Computed values

Within RPBE on rescaled rev-vdW-DF2 geometries, inward diffusion of H at the Ru(10-10) surface (the most weakly bound atom of an adsorbed layer of 10.1 H atoms/nm² (7 per cell), with the others left on the surface, from its most stable site on the surface to that up to 2.15 Å deep) (remark: not checked against measurements) is found to have an overall energy barrier without zero-point correction of 0.96 eV.